With DFT-r2SCAN, we obtain for a (100)-oriented surface of monoclinic Ni₅O₈ (No. 12) (13.5 Å thick film) (remark: not the ground state) a valence band maximum below the vacuum level of 5.5 eV.